Calculated properties

NbMoSe4 (P-6m2, No. 187), neutral V_Se (next to 3 Mo), vs. pure elements, 24 atoms/cell by PET-OMat-S (machine-learned potential) (remark: doubtful: it includes the strain energy of another functional's geometry) → E_f 3.1 eV
GeBiSbTe4 (R3m), neutral Bi vacancy, 28-atom cell, from the pure elements by PET-MAD-S 1.6 (machine-learned potential) (remark: doubtful: it includes the strain energy of another functional's geometry) → E_f 1.7 eV
MoSSe (P-6m2, No. 187), neutral V_S, vs. pure elements, 24 atoms/cell by r2SCAN+D3(BJ) → E_f 3.6 eV
Ti2AgIn (P4mm), neutral Ag-on-In antisite, 32-atom cell, from the pure elements by DFT (LDA) → E_f -0.4 eV
In5P3Sb2 (Cm, No. 8), neutral P_In (site 5 of 5), vs. pure elements, 30 atoms/cell by PBEsol+D3(BJ) (remark: doubtful: it includes the strain energy of another functional's geometry) → E_f 2.3 eV
In2GaAlN4 (Pm, No. 6), neutral Ga_Al, vs. pure elements, 32 atoms/cell by SevenNet-l3i5 (machine-learned potential) → E_f 1.6 eV
Mo2S3Te (P3m1), neutral S vacancy (site 2 of 3), 24-atom cell, from the pure elements by DFT (LDA) (remark: doubtful: it includes the strain energy of another functional's geometry) → E_f 3.7 eV
InGa3Se3S (P3m1, No. 156), neutral Ga_i, vs. pure elements, 32 atoms/cell by MACE-MPA-0+D3(BJ) (machine-learned potential) → E_f 0.5 eV
IrCoAl4 (P4/mmm), neutral Ir vacancy, 24-atom cell, from the pure elements by PET-MAD-S 1.6 (machine-learned potential) → E_f 3.2 eV
alpha-Zr (P63/mmc), neutral H interstitial, 36-atom cell, from the pure elements by DFT (PBE) → E_f -0.4 eV
zinc tin diphosphide (ZnSnP2) (P-4m2, No. 115), neutral Zn_Sn, vs. pure elements, 32 atoms/cell by DFT (r2SCAN) → E_f 1.2 eV
kalsilite (KAlSiO4) (P63, No. 173), neutral V_Al, vs. pure elements, 42 atoms/cell by DFT (r2SCAN) (remark: doubtful: it includes the strain energy of another functional's geometry) → E_f 14.2 eV
In5AlAs6 (Cm, No. 8), neutral As_In (site 1 of 5), vs. pure elements, 36 atoms/cell by r2SCAN+D3(BJ)-ATM → E_f 2.2 eV
HfWN2 (P-6m2, No. 187), neutral V_N (next to 2 Hf and 3 W), vs. pure elements, 32 atoms/cell by AM05 (remark: doubtful: it includes the strain energy of another functional's geometry) → E_f 2.1 eV
SiGe (P63/mmc, No. 194), neutral V_Ge, supercell of 32 atoms, under germanium-rich conditions by DFT (PBEsol) → E_f 3.0 eV
3C-aluminium nitride, neutral N_i, supercell of 54 atoms, under aluminum-rich conditions by DFT (PBE) → E_f 7.8 eV
Bi4Sb2Te5Se (P3m1, No. 156), neutral Te_Bi (site 3 of 4), vs. pure elements, 36 atoms/cell by PBE+D3(BJ) → E_f 1.3 eV
HfSSe (P3m1, No. 156), neutral V_Se, vs. pure elements, 27 atoms/cell by PET-OMat-S+D3(BJ) (machine-learned potential) → E_f 3.1 eV
anhydrous lithium hydroxide (LiOH), neutral V_Li in a sheet, vs. pure elements, 24 atoms/cell by MACE-MPA-0 (machine-learned potential) → E_f 4.2 eV
TaAs2 (C2/m), neutral As vacancy (5-fold site), 36-atom cell, As-rich by DFT (PBE) (remark: doubtful: it includes the strain energy of another functional's geometry) → E_f 2.9 eV
MgCd5S3Se3 (Pm, No. 6), neutral V_S (site 3 of 3), vs. pure elements, 24 atoms/cell by DFT (PBEsol) → E_f 2.8 eV
Zn2SSe (P3m1, No. 156), neutral V_S, vs. pure elements, 36 atoms/cell by DFT (PBEsol) → E_f 3.8 eV
InGaO3 (R3c, No. 161), neutral V_Ga, vs. pure elements, 40 atoms/cell by DFT (r2SCAN) → E_f 9.6 eV
Ta2AsP (Imm2, No. 44), neutral V_P, vs. pure elements, 36 atoms/cell by DFT (r2SCAN) (remark: doubtful: it includes the strain energy of another functional's geometry) → E_f 4.8 eV
cubic germanium(II) telluride (Fm-3m, No. 225), neutral V_Te, supercell of 32 atoms, under germanium-rich conditions by DFT (r2SCAN) → E_f 2.5 eV
Sc4InN5 (I4/m, No. 87), neutral V_Sc, vs. pure elements, 30 atoms/cell by MACE-MPA-0+D3(BJ) (machine-learned potential) → E_f 8.3 eV
β-niobium subnitride, neutral O_i, supercell of 27 atoms, under nitrogen-rich conditions by DFT (PBEsol) → E_f -1.6 eV
Ti4CN3 (Pmmm), neutral C-on-N antisite (site 1 of 2), 32-atom cell, from the pure elements by DFT (PBE) (remark: doubtful: it includes the strain energy of another functional's geometry) → E_f 1.8 eV
B2 iron monoaluminide, neutral Al_Fe, supercell of 32 atoms, under iron-rich conditions by revPBE (remark: doubtful: it includes the strain energy of another functional's geometry) → E_f 1.2 eV
TiCoPd3Si10 (Cm), neutral Pd-on-Si antisite (site 9 of 10), 45-atom cell, from the pure elements by MACE-MPA-0 (machine-learned potential) → E_f -1.5 eV
NaTiO2 (R3m, No. 160), neutral V_O (3-fold site), vs. pure elements, 28 atoms/cell by MACE-MPA-0 (machine-learned potential) → E_f 5.9 eV
K3Au3Sb2 (R-3m), neutral K vacancy (14-fold site), 32-atom cell, from the pure elements by DFT (PBEsol) (remark: doubtful) → E_f 1.8 eV